{"compound": "AgCrZrS4", "space_group": "Imma", "method": "DFT (r2SCAN)", "computed bandgap energy [eV]": 0.9}
{"compound": "InIrO₄", "space_group": "#14", "method": "DFT (r2SCAN)", "elongation ratio of the Wulff shape": 1.42, "flatness of the Wulff construction": 1.023, "percentage area of the main crystallographic form in the equilibrium habit [%]": 56, "average surface energy of the equilibrium crystal shape [J/m2]": 1.31, "formation energy of a 5-nanometer particle [eV atom⁻¹]": -1.093, "sphericity of the Wulff shape": 0.88}
{"compound": "zinc-blende MgS", "method": "DD-r2SCANH", "DD-r²SCANH Eg(min. direct) − Eg(fundamental) [eV]": 0.00}
{"compound": "BaPdZn", "space_group": "#194", "system": "(0001)-oriented surface", "method": "DFT (LDA)", "surface formation energy [J/m2]": 0.8}
{"compound": "Pb₂ZnMnO₆", "space_group": "#146", "method": "hybrid DFT (HSE06)", "computed direct gap Eg^dir [eV]": 0.24, "ρ [g/cm³]": 8.34, "energy relative to competing phases [meV atom⁻¹]": 161}
{"compound": "La₃AlC", "space_group": "#221", "method": "r2SCAN+rVV10", "compression modulus [GPa]": 59}
{"compound": "Li₃Cu₄Si₂", "space_group": "#164", "method": "DFT (r2SCAN)", "formation enthalpy [eV atom⁻¹]": -0.2}
{"compound": "Cu₃SbTe₄", "space_group": "#121", "method": "r2SCAN+rVV10", "elastic shear modulus [GPa]": 21, "elastic modulus (E) [GPa]": 56}
{"compound": "MoSI", "space_group": "#216", "system": "neutral V_Mo", "method": "r2SCAN+rVV10", "net magnetic moment of the vacancy supercell relative to the pristine supercell [Bohr magnetons]": 0.00}
{"compound": "La₄Bi₃Te", "space_group": "#139", "method": "r2SCAN+rVV10", "elastic shear modulus [GPa]": 31, "elastic modulus (E) [GPa]": 79}
{"compound": "spinel ZnIn₂O₄", "method": "DFT (r2SCAN)", "hydrogenic donor ionization energy ED [meV]": 31.0, "donor Bohr radius [Å]": 21.9, "static dielectric constant for point-charge screening": 10.5}
{"compound": "pyrochlore Tb₂Zr₂O₇", "method": "DFT (r2SCAN)", "elastic shear modulus [GPa]": 98, "elastic modulus (E) [GPa]": 250}
{"compound": "Er₃InN", "space_group": "#221", "method": "DFT (r2SCAN)", "remark": "4f levels left out", "computed bandgap energy [eV]": 0.0}
{"compound": "YSb₃S₆", "space_group": "#11", "system": "(001)-oriented surface", "method": "the study of adsorption in HSE06+D4 (starting from r2SCAN+rVV10's structures)", "HSE06-D4 adsorption energy of CO [eV]": -0.17}
{"compound": "BaSi", "space_group": "Cmcm", "method": "r2SCAN+rVV10", "elastic shear modulus [GPa]": 21, "elastic modulus (E) [GPa]": 52}
{"compound": "TlUF₆", "space_group": "#225", "system": "(210)-oriented surface", "method": "r2SCAN+rVV10", "remark": "perhaps lowered by a distortion", "surface formation energy [J/m2]": 0.1}